Calculated properties

We ran r2SCAN+rVV10 on Na3Ba3Bi2As (space group P-62m) and found that its absolute value of the nuclear quadrupole coupling constant of barium is 39.1 MHz, its highest-frequency Ba NQR line is 19.6 MHz, its Vzz at the Bi nucleus is -14.3 ×10²¹ V/m², its electric field gradient asymmetry η at the bismuth nucleus is 0.00, its absolute value of the nuclear quadrupole coupling constant of bismuth is 146 MHz and its highest-frequency Bi NQR line is 24.3 MHz.
We ran r2SCAN+rVV10 on orthorhombic SrGeSe2 (space group Pmn21, #31) and found that its effective mass of electrons is 0.48 m_e.
When rhombohedral Zn7Ag2Ca3 (space group R-3m, #166) is calculated with DFT-r2SCAN, the atomic volume is 18.9 Å³ per atom.
When tetragonal PdCs3H7 (space group P4/mbm, #127) is calculated with DFT-r2SCAN, the mean Bader charge on cesium atoms is 0.80 e, the mean Bader charge on palladium atoms is 0.20 e and the mean Bader charge on hydrogen atoms is -0.37 e.